DFT results

Formula & Symmetry & System & Functional & Remark & Result \\
\hline
diamond cubic Si & Fd-3m & As on Si's site next to interstitial C, charge -1, Cs symmetry, local vibrational mode: the 2nd highest of 2, mainly a stretch of As-C & r2SCAN & - & fraction of the mode's kinetic energy localized on the defect's C atom 0.85; kinetic energy distribution (KED) fraction for one silicon atom 1.82 Å from the defect's carbon 0.07; fraction of the mode's kinetic energy on one As atom 1.88 Å from the defect C atom 0.06; vibration angle of the defect's C atom from a ⟨100⟩ direction 7 ° \\
red ZnP$_{2}$ & - & - & RPBE//rev-vdW-DF2 & not checked against measurements & ΔE$_{f}$ (from solid Zn and black phosphorus) -0.3 eV atom⁻¹ \\
4-formula-unit SrTiO$_{3}$ perovskite supercell with 3 Ba substituted for Sr & - & lowest arrangement found, (001) film clamped to the lattice of LaNiO3, space group P4mm, pseudocubic axes a ≤ b & PBEsol on r²SCAN+rVV10 geometries & not checked against measurements; for one orientation of the dopants & mean Born effective charge Z*$_{aa}$ of Ba 2.76 e; average Ba Born charge Z* parallel to b 2.76 e; average dynamical effective charge of barium in the c direction 2.95 e; mean Born effective charge Z*$_{aa}$ of Sr 2.55 e; average Sr Born charge Z* parallel to b 2.55 e; average dynamical effective charge of strontium in the c direction 2.75 e \\
gaseous AlOCl2 & - & name: dichlorooxoaluminium & binary-encounter-Bethe (BEB) theory on Hartree-Fock orbitals with an ωB97M-V threshold & not checked against measurements & ionization rate constant K$_{iz}$ for Maxwellian electrons at T$_{e}$ = 2 eV 9.3e-17 m³/s; ionization rate constant K$_{iz}$ for Maxwellian electrons at T$_{e}$ = 3 eV 1.1e-15 m³/s; ionization rate constant K$_{iz}$ for Maxwellian electrons at T$_{e}$ = 5 eV 9.6e-15 m³/s; ionization rate constant K$_{iz}$ for Maxwellian electrons at T$_{e}$ = 10 eV 5.8e-14 m³/s \\
the reaction CHNH2* → CHNH* + H* on W(110) & - & - & optB88-vdW//rev-vdW-DF2 & not checked against measurements & reaction energy at infinite separation of the adsorbed species -1.10 eV \\
Mo(110)/RuAl(110) interface (bcc Mo, CsCl-type RuAl) & - & bottom-to-top order, commensurate at 4:2 surface unit cells, ≤2.8% strain, close-packed directions aligned & r²SCAN + Landauer transport & this method missed its lab check on sharp joins of pure metals; an idealized interface; it has moments that may be an artifact & specific resistance (resistance × area) 2.75 fΩ m²; mean probability of electron backscattering into the lower Mo for incidence from that side 77.2 %; average reflection probability of electrons arriving from the overlying RuAl 78.3 %; area-normalized Landauer conductance 0.2828 ×10¹⁵ S/m² \\
GaP & F-43m & in tension along [111], other stresses relaxed & r2SCAN & - & true stress in tension at 1% strain 1.68 GPa; true stress in tension at 2.5% strain 4.14 GPa; true stress in tension at 5% strain 7.94 GPa; true stress in tension at 7.5% strain 11.2 GPa; true stress in tension at 10% strain 13.9 GPa; true stress in tension at 12.5% strain 15.6 GPa \\
gaseous SiCpMe & - & name: (cyclopentadienyl)(methyl)silicon & CCSD(T)//ωB97X-D3(BJ) & not checked against measurements & vertical IE 8.02 eV; AIE 7.21 eV; electron affinity (adiabatic, anion rearranged) 0.36 eV; VDE of the anion after isomerisation 0.92 eV \\
BuOH adsorbed on hydroxylated monoclinic HfO2(-111), with 2.3 terminal OH and 2.3 bridging OH per nm² & - & molecularly adsorbed at 0.76 per nm² & ωB97M-V//r²SCAN+rVV10 & not checked against measurements & E$_{ad}$ (negative values indicate attraction to the surface) -1.66 eV \\
(Al + P)-doped rutile TiO$_{2}$ (16-f.u. cell, Ti sites substituted with 1 Al and 1 P) & - & most stable configuration found, cell and ions fully relaxed, P1 symmetry, ideal rutile axes (a ≤ b) & r²SCAN+rVV10 & not checked against measurements; the rutile cell can't hold a distortion that may lower it; undoped rutile TiO2 comes out much too soft; includes local shifts around the defects & average Ti polar off-centering along a 0.025 Å; average Ti polar off-centering along b 0.011 Å; mean polar displacement Δ_Ti along c 0.024 Å \\
amorphous In-Ga-Zn oxide (In:Ga:Zn = 2:1:1) & - & O atom (bonded to 3 In and 1 Zn at 2.04 to 2.25 Å), defect-free, quenched sample 3 & r2SCAN & such values missed their lab check; a learned potential made the glass & C_Q(¹⁷O) -3.98 MHz; η$_{Q}$ 0.22 \\
decomposition of surface-bound COOH to surface-bound COH and oxygen adatom on Ir(211) & - & - & harmonic transition-state theory on RPBE//rev-vdW-DF2 & - & log10 k$_{f}$(200 °C) in s⁻¹ -7.3; log10 k$_{f}$(300 °C) in s⁻¹ -3.8; log10 k$_{f}$(400 °C) in s⁻¹ -1.4; base-10 logarithm of the per-site reverse rate constant in s⁻¹ at 300 °C and unit coverages -4.8 \\
gas-phase dissociation VCl3(NMe2)⁺ → VCl2(NMe2) + Cl⁺ & - & - & ωB97M-V//ωB97X-D3(BJ) & not checked against measurements; the double hybrid and the other functionals disagree & ΔE of dissociation at 0 K 7.68 eV \\
Se_S in free-standing monolayer Janus 2H-WSSe & - & - & r²SCAN+rVV10 & - & favored charge state with the Fermi energy at the gap centre 0.00 e \\
amorphous In-Zn oxide (In:Zn = 5:1) & - & O atom (bonded to 3 In and 1 Zn; 3.06 Å from the defect) at an O vacancy (charge +2; the missing O was bonded to 4 In; nearest metals In at 2.1 Å, In at 2.2 Å, In at 2.3 Å, In at 2.3 Å and In at 3.4 Å) & r2SCAN & not checked against measurements; a learned potential made the glass; includes a lasting rearrangement of the glass; without the cell's charged background, about 0.2 eV higher per unit of positive charge; with the core hole its sign may differ & initial-state oxygen 1s core-electron binding energy minus its mean value in the film without defects 0.09 eV; initial-state ΔBE(O 1s) vs. the same atom without the defect -0.21 eV \\
gas-phase reaction BH2(vinyl) → BH2 + vinyl & - & - & ωB97M-V//PBE0-D3(BJ) & not checked against measurements & enthalpy of bond dissociation at 298 K 497.0 kJ/mol; ΔG$_{rxn}$ at 298 K and 1 bar 449 kJ/mol; ΔG$_{rxn}$ at 500 K and 1 bar 415 kJ/mol; ΔG$_{rxn}$ at 700 K and 1 bar 381 kJ/mol \\